formula & case & functional & remark & ¹¹⁵In nuclear quadrupole coupling constant (C_Q) [MHz] & EFG tensor asymmetry \\
\hline
reduced-density amorphous InGaZnO$_4$ (ρ = 5.24 g cm⁻³) & In atom (neighbours O at 2.02, 2.06, 2.06 and 2.09 Å; nearest metal Ga at 3.29 Å; 2.39 Å from the defect) at an O vacancy (charge +2; the missing O was bonded to 1 In, 1 Ga and 1 Zn; nearest metals Ga at 2.1 Å, In at 2.4 Å, Zn at 2.4 Å, Zn at 2.8 Å and In at 3.2 Å) & HSE06 on r²SCAN geometries & such values missed their lab check, which had only other elements; a learned potential made the glass & 399 & 0.10 \\